First-principles data

Compound; Case; Theory; Remark; Trap energy ET − EV for the +1/0 transition, with EV of 4H-SiC [eV]
C on Si's site with added F near the interface of nitrided SiO2 on the polar faces of 4H-SiC; 3.2 Å into the 4H-SiC from interface 1, the Si face, (0001), of 4H-SiC against nitrided SiO2; TASK; "one site in one model; the passivant doesn't stay bonded at the defect; the same calculation in HSE06 missed its lab check"; 0.54